Co1 Mn1 Si2 (No. 4), (201) slab by DFT (r2SCAN) => surface energy 1.8 J m⁻²
Co1 Pd7 (No. 139), (112) slab by DFT (r2SCAN) => surface energy 1.7 J m⁻²
As2 Mn1 Mo1 (No. 11), (011) slab by DFT (r2SCAN) => surface energy 1.1 J m⁻²
Al1 Lu1 O3 (No. 62), (120) slab by DFT (r2SCAN) => surface energy 1.9 J m⁻²
Mg5SeS4 (C2/m), (31-2) surface by DFT (r2SCAN) => surface energy 0.5 J m⁻²
Ag1 Cu1 Ge1 Te4 Zn1 (No. 82), (123) slab by r2SCAN+rVV10 => surface energy 0.5 J m⁻²
Bi2 O5 Ti1 (No. 36), (110) slab by r2SCAN+rVV10 => surface energy 1.0 J m⁻²
Ge1 O6 Sr1 Te1 (No. 149), (10-11) slab by DFT (r2SCAN) (remark: may be polar) => surface energy 1.0 J m⁻²
La1 Pt1 Si2 (No. 63), (131) slab by DFT (r2SCAN) => surface energy 1.3 J m⁻²
As3 Ga4 Sb1 (No. 215), (110) slab by DFT (r2SCAN) => surface energy 0.6 J m⁻²
Hf1 N1 Ti1 Zn1 (No. 63), (001) slab by DFT (r2SCAN) => surface energy 1.9 J m⁻²
SiClF3 (Cmc21), (310) surface by r2SCAN+rVV10 => surface energy 0.1 J m⁻²
Ag3 Sb2 Sr1 (No. 164), (0001) slab by DFT (r2SCAN) => surface energy 0.4 J m⁻²
Al1 Co4 Ge3 (No. 146), (2-1-13) slab by DFT (r2SCAN) => surface energy 1.5 J m⁻²
Au3 Bi4 La3 (No. 220), (211) slab by DFT (r2SCAN) (remark: may be polar) => surface energy 0.8 J m⁻²
Ba4 Cu3 Gd1 O9 (No. 223), (111) slab by DFT (r2SCAN) => surface energy 1.1 J m⁻²
calcio-olivine (Ca2SiO4), (100) slab by r2SCAN+rVV10 => surface energy 1.2 J m⁻²
Nowotny–Juza LiZnP, (331) slab by r2SCAN+rVV10 => surface energy 0.8 J m⁻²
Au5 Cu2 (No. 15), (010) slab by DFT (r2SCAN) (remark: perhaps lowered by a distortion) => surface energy 0.9 J m⁻²
Ge1 Pb3 Te4 (No. 221), (110) slab by r2SCAN+rVV10 (remark: perhaps lowered by a distortion) => surface energy 0.4 J m⁻²
As1 Mg1 Nd1 O1 (No. 129), (102) slab by r2SCAN+rVV10 => surface energy 0.9 J m⁻²
half-Heusler ZrRhSb, (331) slab by r2SCAN+rVV10 (remark: may be polar) => surface energy 2.1 J m⁻²
Ca1 Mg2 P2 (No. 164), (01-11) slab by r2SCAN+rVV10 => surface energy 0.8 J m⁻²
Ge1 Ni2 P1 (No. 57), (230) slab, spin polarization neglected by DFT (r2SCAN) => surface energy 1.3 J m⁻²